First-principles data

Formula & Space group & Case & Theory & Result \\
\hline
LiScAuAl & F-43m & - & RPA@r2SCAN & energy of formation -0.64 eV per atom \\
CsNaLiTaS$_{4}$ & I-4 & at a pressure of 1 GPa & r²SCAN & lowest optical phonon at the zone centre (negative if imaginary) 53.59 cm⁻¹; mean electronic relative permittivity 3.897; long-wavelength refractive index (mean over directions) 1.974; birefringence (extraordinary less ordinary index) 0.040 \\
RbLaSe$_{2}$ & R-3m & - & GGA-PBEsol & mean electron mass 0.60 electron masses \\
MgCd$_{2}$S$_{2}$Te & P3m1 & +3% (0001) biaxial strain & r²SCAN & lowest optical phonon at the zone centre (negative if imaginary) 34.72 cm⁻¹ \\
Li$_{2}$AuCu$_{3}$ & P4/mmm & - & GGA-PBEsol & energy of formation 0.00 eV per atom \\
TaNb$_{5}$N$_{6}$ & P-62m & - & DFT-LDA & density of states within about 0.4 eV of the Fermi level 0.217 states/eV per atom \\
Cd$_{2}$Be$_{2}$SeTe$_{3}$ & P3m1 & - & GGA-PBEsol & hole mass (harmonic mean over directions) 0.254 m_e \\
IrAg$_{7}$ & Fm-3m & - & GGA-PBEsol & lowest optical phonon at the zone centre (negative if imaginary) 81.63 cm⁻¹ \\